[r2SCAN] Sc₂IrAg [Fm3̄m]: colour parameter L* = 71, CIELAB a* = 7, b* = 10, chroma in the CIE L*a*b* colour space = 12
[r2SCAN] Ti₄GaN₂ [Cmcm]: colour parameter L* = 75, CIELAB a* = 1, b* = -1, chroma in the CIE L*a*b* colour space = 1